DFT results

* BaPt3 (R-3m), (11-20) surface, 6.8 Å film: hybrid DFT (HSE06) average DOS within approximately ±0.2 eV of the Fermi level 0.600 states/eV per atom
* Ti3GaO (Cmcm), (110)-oriented surface, 11.8 Å film: hybrid DFT (HSE06) average DOS within approximately ±0.2 eV of the Fermi level 0.506 states/eV per atom
* CaIrSn (P4/nmm): DFT (r2SCAN) average DOS within approximately ±0.2 eV of the Fermi level 0.454 states/eV per atom
* Y2CuAl3 (P63/mmc), (10-10)-oriented surface, 14.3 Å film: r2SCAN+D3(BJ)-ATM average DOS within approximately ±0.2 eV of the Fermi level 0.642 states/eV per atom
* Ni3Au2In2 (R-3m), (0001) surface, 13.3 Å film: DFT-PBEsol average DOS within approximately ±0.2 eV of the Fermi level 0.542 states/eV per atom
* Y2Rh3Si (P63/mmc), (10-10)-oriented surface, 4.7 Å film: r2SCAN+SOC average DOS within approximately ±0.2 eV of the Fermi level 0.811 states/eV per atom
* RhCo4 (R-3m), (0001) surface, 10.1 Å film: DFT-PBEsol average DOS within approximately ±0.2 eV of the Fermi level 1.148 states/eV per atom, spin polarization near the Fermi level -26.87 %, maximum site-projected spin moment 1.803 μ_B
* TiSe (titanium(II) selenide) (P-6m2): DFT-PBEsol average DOS within approximately ±0.2 eV of the Fermi level 0.209 states/eV per atom, average electron speed at the Fermi level 2.152 10⁵ m/s
* YAuSi (P63mc), (11-20)-oriented surface, 6.4 Å film: DFT (r2SCAN) (remark: doubtful) average DOS within approximately ±0.2 eV of the Fermi level 0.474 states/eV per atom
* ordered SnAs0.8P0.2 (I4/mmm), (100)-oriented surface, 8.0 Å film: DFT-PBEsol (remark: doubtful) average DOS within approximately ±0.2 eV of the Fermi level 0.602 states/eV per atom
* Ag8Sb (I4/mmm), (100) surface, 8.7 Å film: DFT-PBEsol average DOS within approximately ±0.2 eV of the Fermi level 0.245 states/eV per atom
* ScAuIn (P-62m), (10-10)-oriented surface, 17.6 Å film: SOGGA average DOS within approximately ±0.2 eV of the Fermi level 0.611 states/eV per atom
* La2PdGa (P4/mmm), (110)-oriented surface, 7.7 Å film: DFT (r2SCAN) (remark: doubtful) average DOS within approximately ±0.2 eV of the Fermi level 0.824 states/eV per atom
* ScRhGe (Pnma), (010)-oriented surface, 4.1 Å film: DFT (r2SCAN) average DOS within approximately ±0.2 eV of the Fermi level 0.776 states/eV per atom
* BaLa2Se3 (P-3m1), (10-10)-oriented surface, 11.3 Å film: AM05 average DOS within approximately ±0.2 eV of the Fermi level 0.660 states/eV per atom
* Cr2GaC (chromium gallium carbide) (R-3m), (11-20)-oriented surface, 7.1 Å film: DFT-PBEsol average DOS within approximately ±0.2 eV of the Fermi level 0.932 states/eV per atom, spin polarization near the Fermi level 29.55 %
* SrMgAg2Ga2 (P-3m1), (10-10) surface, 11.6 Å film: mTASK average DOS within approximately ±0.2 eV of the Fermi level 0.451 states/eV per atom
* Hf2NbAl (Cmcm), (010)-oriented surface, 9.9 Å film: TM average DOS within approximately ±0.2 eV of the Fermi level 1.199 states/eV per atom
* Fe4Al3, (001) thin film, about 10 Å thick ({100} on the underlying cubic axes), with Si for the outermost Al: DFT (LDA) average DOS within approximately ±0.2 eV of the Fermi level 0.627 states/eV per atom, spin polarization near the Fermi level -22.42 %, maximum site-projected spin moment 1.927 μ_B
* Sr2Au3Ag (Cm), (010)-oriented surface, 9.4 Å film: DFT-PBEsol average DOS within approximately ±0.2 eV of the Fermi level 0.400 states/eV per atom
* Al2Cu, (010) thin film, about 8 Å thick ({110} on the underlying cubic axes), with Ni for the outermost Cu: DFT (r2SCAN) average DOS within approximately ±0.2 eV of the Fermi level 0.341 states/eV per atom
* CrRh3 (P-6m2), (11-20)-oriented surface, 4.0 Å film: DFT (r2SCAN) average DOS within approximately ±0.2 eV of the Fermi level 1.350 states/eV per atom
* Ba4Ga (I4/m): r2SCAN+rVV10 average DOS within approximately ±0.2 eV of the Fermi level 0.828 states/eV per atom
* NbRuAu (Cmcm), (100)-oriented surface, 9.2 Å film: vdW-DF average DOS within approximately ±0.2 eV of the Fermi level 0.875 states/eV per atom